r²SCAN+U gives AlMoO<sub>4</sub>Zn (Cmcm) a field gradient Vzz (Zn) of -8.07 ×10²¹ V/m², a field gradient's asymmetry (Zn) of 0.96, a quadrupole coupling size (Zn) of 23.8 MHz, a highest NQR line (Zn) of 6.34 MHz, a field gradient Vzz (Al) of 1.76 ×10²¹ V/m² and a field gradient's asymmetry (Al) of 0.34.